formula & case & method & remark & result \\
\hline
clean monoclinic HfO2(-111) slab & surface Hf atom (bonded to 6 O, and to F of the adsorbate; 1.3 Å below the adsorbate-free surface's top heavy atom; one of 2 alike) beside reacted SiF4 (split into F3Si (on Hf and O) and F (on Hf)), surface coverage 0.76 nm⁻² & HSE06 ΔSCF on r2SCAN+rVV10 geometries & its lab check passed, but had no case like this; other products may be lower; less sure for a transition metal in a compound & Hf 4f7/2 binding energy shift relative to the substrate peak 0.11 eV \\
a single Co adatom on Mo(110) with W in a quarter of its top layer & - & PBEsol & the same calculation in r2SCAN+rVV10 missed its lab check on metal adatoms; functionals disagree on its spin; the added element's arrangement is assumed & energy of adsorption from the free atom (negative for stable adsorption) -5.340 eV \\
a-InGaZnO (In:Ga:Zn = 4:1:1) & O atom (of a hydroxyl; neighbours In at 2.10 Å (which has 5 O), In at 2.13 Å (5 O); H at 1.014 Å; 1.01 Å from the defect) at interstitial H (charge -1; as a hydroxyl; nearest metals In at 2.4 Å, In at 2.4 Å, In at 2.5 Å, In at 2.9 Å and Ga at 3.0 Å) & r2SCAN & not checked against measurements; a learned potential made the glass; metals trap two of the electrons, and in HSE06 such forms are almost never as stable as charge +1; includes a lasting rearrangement of the glass; without the cell's charged background, about 0.2 eV higher per unit of positive charge; with the core hole its sign may differ & initial-state contribution to the O 1s binding energy shift from the average over O atoms in the defect-free film 0.63 eV; defect-induced initial-state shift in the O 1s binding energy of the same atom 0.56 eV \\
gas-phase reaction Si(CH3)3(N(C(CH3)(NCH3))(CH3)) → CH3NC(CH3)NCH2 + SiH(CH3)3 & - & PBE0-D3(BJ) & not checked against measurements & ΔrH(298 K) 188.1 kJ mol⁻¹; ΔS_rxn (298 K, 1 bar) 180 J/(mol K) \\